Simulation summary

| compound | case | method | remark | result |
|---|---|---|---|---|
| homogeneous gas reaction in which SiBr4 and AlH3 swap ligands to yield SiHBr3 and AlH2Br | - | r2SCAN-D4//ωB97X-D3(BJ) | not checked against measurements | enthalpy change at 298 K from the separated reactants to the singlet activated complex of step 1 of 2 -3.7 kJ/mol |
| the gas-phase ligand exchange NbCl5 + AlH3 → NbHCl4 + AlH2Cl | - | PBE0-D3(BJ)//ωB97X-D3(BJ) | not checked against measurements | enthalpy change at 298 K from the separated reactants to the singlet activated complex of step 2 of 2 -108.3 kJ/mol |
| the gas-phase abstraction RhCl(PF3)2 + SiH3 → Rh(PF3)2 + SiH3Cl | - | PBE0-D3(BJ)//ωB97X-D3(BJ) | the same calculation in ωB97M-V missed its lab check on activation energies; the saddle lies below the separated products; part of the path wasn't followed, so the barrier may be higher | transition-state enthalpy at 298 K (relative to the separated reactants, doublet path) -153.1 kJ/mol |
| formation of Rh(CO)2 and HCl from RhCl(CO)2 and a free H atom via gas-phase abstraction | - | PW6B95-D3(BJ)//ωB97X-D3(BJ) | the same calculation in ωB97M-V missed its lab check on activation energies; the saddle lies below the separated products; part of the path wasn't followed, so the barrier may be higher | transition-state enthalpy at 298 K (relative to the separated reactants, doublet path) -113.0 kJ/mol |
| the gas-phase ligand exchange WO2Cl2 + AlH3 → WH(O)2Cl + AlH2Cl | - | r2SCAN-D4//ωB97X-D3(BJ) | not checked against measurements | enthalpy change at 298 K from the separated reactants to the singlet activated complex of step 2 of 2 -84.9 kJ/mol |
| gas-phase ligand exchange BCl3 + Al(N(CH3)2)3 → BCl2N(CH3)2 + Al(N(CH3)2)2Cl | - | PW6B95-D3(BJ)//ωB97X-D3(BJ) | not checked against measurements | enthalpy change at 298 K from the separated reactants to the singlet activated complex of step 2 of 2 -171.6 kJ/mol |
| gas-phase ligand exchange Cu(iPr-amd) + Al(CH3)2Cl → CuCl + Al(iPr-amd)(CH3)2 | iPr-amd: N,N'-diisopropylacetamidinate | PW6B95-D3(BJ)//ωB97X-D3(BJ) | not checked against measurements | enthalpy change at 298 K from the separated reactants to the singlet activated complex of step 2 of 2 -211.9 kJ/mol |
| the gas-phase ligand exchange Cu(iPr-amd) + AlCl3 → CuCl + Al(iPr-amd)Cl2 | iPr-amd: N,N'-diisopropylacetamidinate | r2SCAN-D4//ωB97X-D3(BJ) | not checked against measurements | enthalpy change at 298 K from the separated reactants to the singlet activated complex of step 2 of 2 -235.5 kJ/mol |
| the gas-phase addition MoO2F2 + HCHO → Mo(HCOO)(OH)F2 | - | r2SCAN-D4//ωB97X-D3(BJ) | not checked against measurements | enthalpy change at 298 K from the separated reactants to the singlet activated complex of step 1 of 2 21.5 kJ/mol |
| the gas-phase ligand exchange MoOF4 + AlH3 → MoH(O)F3 + AlH2F | - | PBE0-D3(BJ)//ωB97X-D3(BJ) | not checked against measurements | enthalpy change at 298 K from the separated reactants to the singlet activated complex of step 2 of 2 -112.0 kJ/mol |
| the gas-phase protolysis TiBr4 + N2H4 → Ti(NH2NH)Br3 + HBr | - | r2SCAN-D4//ωB97X-D3(BJ) | the same calculation in ωB97M-V missed its lab check on activation energies; one step's saddle wasn't found in DFT | enthalpy change at 298 K from the separated reactants to the singlet activated complex of step 2 of 2 -26.4 kJ/mol |
| the gas-phase ligand exchange MoHCp(CO)3 + AlH3 → MoH2(CO)3 + AlH2Cp | - | PW6B95-D3(BJ)//ωB97X-D3(BJ) | not checked against measurements | enthalpy change at 298 K from the separated reactants to the singlet activated complex of step 1 of 2 61.1 kJ/mol |
| homogeneous gas reaction in which MoOCl4 and Al(CH3)3 swap ligands to yield MoO(CH3)Cl3 and Al(CH3)2Cl | - | PBE0-D3(BJ)//ωB97X-D3(BJ) | not checked against measurements | enthalpy change at 298 K from the separated reactants to the singlet activated complex of step 1 of 2 -43.4 kJ/mol |
| the gas-phase ligand exchange Ni(CH2CHCH2)Cp + BH3 → NiHCp + BH2CH2CHCH2 | - | PW6B95-D3(BJ)//ωB97X-D3(BJ) | not checked against measurements | enthalpy change at 298 K from the separated reactants to the singlet activated complex of step 1 of 2 11.5 kJ/mol |
| formation of MoO2I and HI from MoO2I2 and a free H atom via gas-phase abstraction | - | PW6B95-D3(BJ)//ωB97X-D3(BJ) | the same calculation in ωB97M-V missed its lab check on activation energies; the saddle lies below the separated products; part of the path wasn't followed, so the barrier may be higher; a far lower saddle may exist | transition-state enthalpy at 298 K (relative to the separated reactants, doublet path) -67.5 kJ/mol |
| gas-phase reaction SiCl(CH3)3 + Si(NH2)(OSiH3)3 → Si(CH3)3(NHSi(OSiH3)3) + HCl | second reactant: a molecular model of an amino group on oxide; surface modeled: silicon oxynitride | r2SCAN-D4//ωB97X-D3(BJ) | not checked against measurements | enthalpy change at 298 K from the separated reactants to the singlet activated complex of step 2 of 2 0.3 kJ/mol |
| the gas-phase ligand exchange Rh(CH2CHCH2)(CO)2 + AlH3 → RhH(CO)2 + AlH2(CH2CHCH2) | - | PW6B95-D3(BJ)//ωB97X-D3(BJ) | not checked against measurements | enthalpy change at 298 K from the separated reactants to the singlet activated complex of step 1 of 2 -61.5 kJ/mol |
| O-transfer channel of the gas-phase Ru(C6H6) + N2O reaction leading to RuO(C6H6) + N2 | - | PW6B95-D3(BJ)//ωB97X-D3(BJ) (ωB97X-V for some structures) | the same calculation in ωB97M-V missed its lab check on activation energies; DFT didn't confirm the whole path | enthalpy of the transition state at 298 K relative to the separated reactants for step 2 of 2 on the triplet pathway -62.7 kJ/mol |
| abstraction reaction Ta(CH3)3Cl2 + SiH3 → Ta(CH3)3Cl + SiH3Cl in the gas phase | - | r2SCAN-D4//ωB97X-D3(BJ) | the same calculation in ωB97M-V missed its lab check on activation energies; part of the path wasn't followed, so the barrier may be higher; strong spin-orbit coupling is left out | transition-state enthalpy at 298 K (relative to the separated reactants, doublet path) 0.5 kJ/mol |
| gas-phase ligand exchange Ru(Me-amd)2(CO)2 + AlH3 → RuH(Me-amd)(CO)2 + AlH2(Me-amd) | Me-amd: N,N'-dimethylacetamidinate | PBE0-D3(BJ)//ωB97X-D3(BJ) | not checked against measurements; one step's saddle wasn't found in DFT | enthalpy change at 298 K from the separated reactants to the singlet activated complex of step 1 of 2 -91.1 kJ/mol |
| the gas-phase ligand exchange Ni(CH2CHCH2)Cp + Al(CH3)2Cl → NiCpCl + Al(CH2CHCH2)(CH3)2 | - | PW6B95-D3(BJ)//ωB97X-D3(BJ) | not checked against measurements; spin-contaminated | enthalpy change at 298 K from the separated reactants to the singlet activated complex of step 1 of 2 3.4 kJ/mol |
| the gas-phase reaction HfCpCl3 + Si(NH2)4 → Hf(NH2)Cl3 + Si(NH2)3(cyclo[CHCHCHCHCH]) | second reactant: a molecular model of an amino group; surface modeled: silicon nitride | PW6B95-D3(BJ)//ωB97X-D3(BJ) | not checked against measurements; another of the model's groups binds in the highest saddle, which may lie too low | enthalpy change at 298 K from the separated reactants to the singlet activated complex of step 1 of 2 81.5 kJ/mol |
| gas-phase reaction Rh(CH2CHCH2)(CO)2 + HI → RhI(CO)2 + CH3CHCH2 | - | r2SCAN-D4//ωB97X-D3(BJ) | the same calculation in ωB97M-V missed its lab check on activation energies | enthalpy change at 298 K from the separated reactants to the singlet activated complex of step 2 of 2 14.2 kJ/mol |
| the gas-phase ligand exchange RhF6 + AlCl3 → RhClF5 + AlCl2F | - | PBE0-D3(BJ)//ωB97X-D3(BJ) | not checked against measurements; a lower saddle may exist | transition-state enthalpy at 298 K (relative to the separated reactants, quartet path, step 1 of 2) -177.7 kJ/mol |